At the harmonic transition-state theory on r2SCAN+rVV10//rev-vdW-DF2 level, Br atom transfer from adsorbed MoOBr2 to the Si-terminated Mo3Si(110) surface, leaving MoOBr* (remark: the same calculation in rev-vdW-DF2 missed its lab check on barriers) shows a log10 of the forward rate constant in s⁻¹ (200 °C) of 10.5, a log10 of the forward rate constant in s⁻¹ (300 °C) of 10.9, a log10 of the forward rate constant in s⁻¹ (400 °C) of 11.2 and a log10 of the backward rate constant in s⁻¹ (300 °C, per site at unit coverages) of 11.3.
According to r2SCAN-D4//ωB97X-D3(BJ), the gas-phase silylation Ir(acac)(CO)2 + SiHCl3 → Ir(SiCl3)(CO)2 + Hacac (Hacac: acetylacetone (enol), acac: acetylacetonate) (remark: not checked against measurements) has a transition-state enthalpy at 298 K (relative to the separated reactants, singlet path, step 2 of 2) of 82.2 kJ/mol.